First-principles data

PBE run on Rh (rhodium) (Fm3̄m), neutral O at an interstitial site, 27-atom supercell, referenced to the pure elements finished: formation energy E_f = 1.80 eV
PBE+D3 run on ordered Sn₀.₅Ge₀.₅ (P2₁/m), neutral vacant Ge site (next to 4 Sn), 24-atom host supercell, Sn-rich regime (remark: doubtful: it includes the strain energy of another functional's geometry) finished: formation energy E_f = 1.35 eV
PBE run on SnGe3Si8 (P3m1), neutral Ge vacancy (site 2 of 3), 36-atom cell, from the pure elements (remark: doubtful) finished: formation energy E_f = 3.23 eV
optB88-vdW run on ordered W₀.₅Mo₀.₅Se₂ (P6̄m2), neutral vacant Se site (next to 3 Mo), -1.6% biaxial (0001) strain, 24-atom supercell, elemental reference states finished: formation energy E_f = 2.46 eV
MACE-MPA-0 (machine-learned potential) run on cubic niobium carbide, neutral O at an interstitial site, 32-atom supercell, referenced to the pure elements finished: formation energy E_f = 2.10 eV
MACE-MPA-0 (machine-learned potential) run on ordered Hf₀.₅Zr₀.₅GeO₄ (I4̄), neutral vacant Ge site (site 1 of 2), 24-atom supercell, referenced to the pure elements finished: formation energy E_f = 10.35 eV
r²SCAN run on Zr₂CN (P4/mmm), neutral vacant Zr site (next to 5 C and 1 N), 48-atom supercell, referenced to the pure elements (remark: doubtful: it includes the strain energy of another functional's geometry) finished: formation energy E_f = 7.21 eV
SevenNet-0 (machine-learned potential) run on Ba₃AlNbO₇ (I4mm), neutral Li at an interstitial site, 24-atom supercell, referenced to the pure elements finished: formation energy E_f = -0.68 eV